First-principles data

Formula; Symmetry; Case; Functional; Remark; Result
thortveitite-type indium disilicate; -; same cell size and shape as In₂Ge₂O₇; HSE06@PBE; -; computed smallest direct gap 3.950 eV
ordered HfSn₀.₅Si₀.₅O₄; I4̄m2; (100) in-plane biaxial strain of +3%; r2SCAN+D3(BJ)-ATM; -; "strain energy 23.38 meV per atom; mean in-plane stress σ_∥ (positive = tensile) 10.21 GPa"
Ta2CSi; R-3m; -; r2SCAN; -; cell volume per atom 14.0 Å^3/atom
LuRbSe₂; R3̄m; [0001] axis strained uniaxially by +3%; PBEsol; -; "strain energy 5.080 meV per atom; uniaxial stress (tension positive) 1.870 GPa"
MgIn2N2; R-3m; -; MACE-MPA-0 (machine-learned potential); -; cell volume per atom 15.1 Å^3/atom
N₂NbZr; P4/mmm; (001) in-plane biaxial strain of +3.6%; r2SCAN; without LO-TO splitting; top zone-centre optical mode 516 cm-1
C₁₂LaSr; P4/mmm; -; rev-vdW-DF2; -; enthalpy of formation 1.45 eV/atom
LaAuIn; P-62m; -; MACE-MPA-0 (machine-learned potential); -; "single-crystal elastic constant C44 39.94 GPa; Poisson's ratio (Hill) 0.311; longitudinal sound velocity v_l (polycrystalline) 3.270 km s⁻¹; polycrystalline shear wave velocity 1.711 km s⁻¹; Debye temperature from elastic constants 192.3 K"